First-principles data

amorphous In-Ga-Zn oxide (In:Ga:Zn = 1:4:1), Zn atom (bonded to 5 O; 3.32 Å from the defect) at interstitial H (charge -1; as a hydroxyl; nearest metals Ga at 2.5 Å, In at 2.7 Å, In at 2.8 Å, In at 3.2 Å and Ga at 3.2 Å)
functional: HSE06 on r²SCAN geometries
remark: such values missed their lab check; a learned potential made the glass; metals trap two of the electrons, and in HSE06 such forms are almost never as stable as charge +1
⁶⁷Zn quadrupolar coupling constant C_Q: -13.2 MHz

lone Ti atom adsorbed on Au(111) with both in-plane lattice constants expanded by 3%
functional: r²SCAN+rVV10
remark: functionals disagree on its spin
adatom–Au bond length (shortest) at the lowest-barrier diffusion transition state: 2.52 angstrom
saddle-point height over the outermost atom of the clean surface, lowest-energy hopping path: 1.70 angstrom
q_Bader(TS), lowest-barrier hop: 1.27 e
adatom local spin magnetic moment, magnitude, by Hirshfeld analysis at the saddle of the minimum-barrier hop: 1.71 μ_B

pyridine adsorbed on AlN(10-10), with one OH on each top Al and one H on each top N, molecular adsorption, coverage 1.08 nm⁻²
functional: HSE06-D3//r²SCAN+rVV10
remark: not checked against measurements; the surface is metastable, as it has a lower form
adsorption energy (negative if bound): -0.64 eV

α-cristobalite SiO2(101) with 4.9 single silanols per nm², band of the Ta-O stretch of OH bonded to Hf and Ta (one mode per cell) at the reacting site after the step Ta-O-H* + HfCl4 → Ta-O-HfCl3* + HCl (earlier: TaCl5 binds at O-H and loses Cl as HCl, then H2O replaces the grafted group's Cl with OH, releasing HCl (four times)), 1.6 nm² cell
functional: DFT (PBEsol)
remark: not checked against measurements; the product may have lower forms
infrared intensity per cell for polarization perpendicular to the surface: 75 km/mol